Computed values

Within ωB97M-V//ωB97X-D3(BJ), the gas-phase ion-pair formation e⁻ + SbPhCl2 → SbCl2⁻ + Ph⁺ + e⁻ (remark: not checked against measurements; a ground state's spin is unsure) is found to have a thermochemical threshold at 0 K of 9.11 eV.
Within HSE06-D3(BJ)//r2SCAN+rVV10 with a ωB97M-V cluster correction, the etch step (*Si)GeHCl2 + HCl(g) → *SiH + GeHCl3(g) (HCl breaking the last Ge-Si back bond) on Si(111), with one H on each top Si atom (1.15 nm² cell) (remark: r2SCAN+rVV10 missed its lab check on barriers) is found to have an Ea (from the adsorbed state) of 2.26 eV, a ΔETS vs. isolated reactants of 2.02 eV and an Ea,rev (from adsorbed products) of 2.30 eV.
The reaction Ru(tmm)(CO)3 → C7H5O3Ru* + H* (by C-H scission; Ru(tmm)(CO)3 = tricarbonyl(trimethylenemethane)ruthenium) at a full inhibitor layer of bis(dimethylamino)dimethylsilane (bound by SiMe2(NMe2)2 → SiC6H17N2* + ½ H2; 0.7 per nm²) on bare (0001) face of cobalt (1.47 nm² cell, gas at 10 Pa) was studied in transition-state theory on optB88-vdW//r2SCAN+rVV10 (remark: not checked against measurements; with estimated vibrations), where its Arrhenius Ea of the reaction from the adsorbed state at 250 °C equals 0.47 eV, its lg(k/s⁻¹) for the reaction starting from the adsorbed state, 250 °C equals 8.3, its log10(k_−1/s⁻¹) for the reverse step at 250 °C equals 10.0 and its log10 of the reactive uptake coefficient at 250 °C equals 0.0.
gaseous IrCp(CO)(SMe2) (name: carbonyl(cyclopentadienyl)(dimethyl sulfide)iridium) was studied in ωB97M-V//ωB97X-D3(BJ) (remark: the ion is at best metastable), where its Ir 5d weight in the excess-electron MO of the fragmented anion equals 52 %, its C 2p weight in the excess-electron MO of the fragmented anion equals 37 %, its O 2p weight in the excess-electron MO of the fragmented anion equals 7 % and its rms radius of the added electron's orbital after fragmentation of the anion equals 1.9 Å.
A freestanding (111) thin film (t = 1.1 nm) of Rh (No. 225) (5 atomic layers, with 8 O atoms/nm² adsorbed in an ordered layer on the top face, 300 K, current along [10-1]) was studied in RPBE on rescaled r2SCAN geometries (remark: not checked against measurements; functionals differ widely on its moments), where its Sharvin conductance per unit width equals 21.5 G₀/nm, its ballistic conductance normalised to cross-sectional area equals 1.49 ×10¹⁵ S/m², its ratio of ballistic conductance per cross-sectional area to that of the bulk equals 0.661, its ratio of electrical conductivity to that of the bulk for a common constant relaxation time equals 0.444 and its G_bal/G_bal,clean along the same crystal direction equals 0.821.
Within HSE06-D3(BJ)//r2SCAN+rVV10, the reaction O-H* + Ru(chd)(CO)3 → O-Ru(CO)3(chd·H)* (Ru(chd)(CO)3 = tricarbonyl(1,3-cyclohexadiene)ruthenium) on amorphous HfO2 with 6.7 OH per 100 Å² of surface (1.19 nm² cell) (remark: not checked against measurements; includes a surface proton's move; one patch of a glass that a learned potential made) is found to have an adsorbed-product state energy with respect to the isolated reactants of 0.62 eV.
Within r2SCAN ΔSCF, a Ga atom (neighbours O at 1.82, 1.87 and 1.88 Å; H at 1.56 Å; nearest metal Zn at 2.91 Å; 1.56 Å from the defect) at interstitial H (charge -1; as H on metal; nearest metals Ga at 1.6 Å, Zn at 2.1 Å, In at 3.1 Å, Zn at 3.2 Å and In at 3.3 Å) in amorphous InGaZnO_x (In/Ga/Zn molar ratio 3/1/2) (remark: not checked against measurements; a learned potential made the glass; usually not the lowest form at this charge; includes a lasting rearrangement of the glass; without the cell's charged background, about 0.2 eV higher per unit of positive charge) is found to have a Ga 2p binding energy relative to the average for gallium in the defect-free film of -0.19 eV.
Within HSE06-D3//r2SCAN+rVV10, SiI4 adsorbed on the hydroxylated α-Al2O3 (0001) surface (15.3 bridging OH nm⁻²) (coverage 0.73 per nm², intact) (remark: not checked against measurements) is found to have an adsorption energy, negative when adsorption is favourable of -0.90 eV.
Within PBEsol + Landauer transport, the Σ3 (22-1)/(001) asymmetric tilt boundary about [1-10] in CsCl-type NiAl (remark: the same calculation in r2SCAN missed its lab check on pure metals' clean boundaries) is found to have a specific resistance of 0.701 fΩ m², a mean electron reflection probability for incidence from the (22-1) grain of 43.9 %, a mean electron reflection probability for incidence from the (001) grain of 39.8 % and a ballistic Landauer conductance per unit area of 0.5970 ×10¹⁵ S/m².
Within PBE0-D3(BJ)/SMD//B3LYP-D4 with no outer waters and a literature proton hydration energy, the aqueous equilibrium C4H7NO4 ⇌ C4H6NO4⁻ + H⁺ (ligand, in any protonation state: L-aspartate) (remark: the same calculation in ωB97M-V/SMD missed its lab check; the method's mean absolute error on like measurements is 3.8 log units) is found to have an ionisation constant pKa at 25 °C of 7.9.
An O atom (bonded to 1 In, 1 Ga and 2 Zn; to 1 In, 2 Ga and 1 Zn without the defect; 2.18 Å from the defect) at an O vacancy holding one H (charge +1; as H on metal; the missing O was bonded to 1 In, 1 Ga and 2 Zn; nearest metals Ga at 1.9 Å, Zn at 2.3 Å, Zn at 2.4 Å, In at 2.5 Å and Zn at 3.2 Å) in amorphous InGaZnO4 was studied in r2SCAN meta-GGA (remark: not checked against measurements; a learned potential made the glass; without the cell's charged background, about 0.2 eV higher per unit of positive charge; with the core hole its sign may differ), where its initial-state O 1s binding energy relative to the average for oxygen in the defect-free film equals 0.17 eV and its initial-state contribution to the O 1s binding energy shift, referenced to the same atom with no defect present equals 0.42 eV.
the first transition state in the aqueous cleavage of the Al-O bond of AlF2(H2O)-OAl(OH)2(H2O) (a cluster model of Al2O3) by H2O2 (keeping its O-O bond) (3 further explicit waters, etchant at 1 mol/L, a path on which the metal first binds the new group; at this point: Al-O forms) was studied in ωB97M-V/SMD//B3LYP-D4, where its Wiberg bond index (WBI) for the Al-O bond to the departing group equals 0.41, its IAO-derived charge of the aluminum center equals 1.55 e, its leaving O atom charge (IAO) equals -0.92 e and its bond order (Wiberg) of the nascent Al–O bond equals 0.12.
Within DFT (PBEsol), H at the Cu(111)/α-quartz SiO2(0001) coincidence interface with O-terminated SiO2 (one solute atom per 0.66 nm², matched at 4:1 surface cells, rotated by 0°, SiO2 strained by 2.8% and 2.8%) (remark: the same calculation in r2SCAN missed its lab check; an idealized interface, with no sites tried inside the SiO2; the conductor would break within itself first; the bare oxygen-rich face may have a lower form) is found to have a change in ideal work of separation per segregant atom, Rice-Wang thermodynamic model, segregant on the Cu fracture surface (negative if embrittling) of 0.14 eV.
Within ωB97M-V//ωB97X-D3(BJ), ion-pair dissociation of gaseous LuF into Lu⁺ and F⁻ by electron impact (remark: not checked against measurements) is found to have a thermochemical threshold at 0 K of 9.27 eV.
Within B2GP-PLYP-D3(BJ)//ωB97X-D3(BJ), the gas-phase dissociative electron attachment e⁻ + MgH(NMe2) → MgH + NMe2⁻ (remark: not checked against measurements) is found to have a thermochemical threshold at 0 K of 2.47 eV.
Mn_W–H_ad defect pair in a free-standing trigonal-prismatic (2H) WS2 monolayer was studied in r2SCAN+rVV10 (remark: not checked against measurements), where its binding energy of the complex (positive = bound) for neutral pair from neutral constituents equals 1.60 eV.